Simulation summary

MgY2GeO6 in R-3 by GGA-PBEsol -> ΔHf -2.92 eV/atom
W₂SnS₃Se₃ in No. 8 by PET-OMAD-S+D3(BJ) (machine-learned potential) -> ΔHf -0.47 eV/atom
Ba₄MgZn₃Ge₄ in No. 121 by optB88-vdW -> ΔHf -0.60 eV/atom
RbLiCdSe₂ in No. 119 by rSCAN (remark: doubtful: it includes the strain energy of another functional's geometry) -> ΔHf -1.20 eV/atom
Rb₂Sc₂F₄BrCl₃ in No. 107 by r²SCAN -> ΔHf -3.18 eV/atom
In₅AsSb₄ in No. 160 by GGA-PBEsol -> ΔHf -0.08 eV/atom
Cd₅S₂Se₂Te in No. 160 by PET-MAD-S 1.6 (machine-learned potential) -> ΔHf -0.62 eV/atom
Rb₂K₃NaF₆ in No. 5 by DFT-LDA (remark: doubtful: it includes the strain energy of another functional's geometry) -> ΔHf -2.79 eV/atom